First-principles data

Crystal  Case  Functional  Remark  CBM effective mass [m0]  experiment
cinnabar mercuric telluride  (0001) in-plane biaxial strain of -1%  GGA-PBEsol  doubtful: the gap is so narrow that the bands may be inverted  0.27  HgTe (F-43m): electron mass = 0.029 m_e (5.1e+17 carriers per cm³, 300 K, at Fermi level, degenerate n-type, transverse magnetic field thermopower)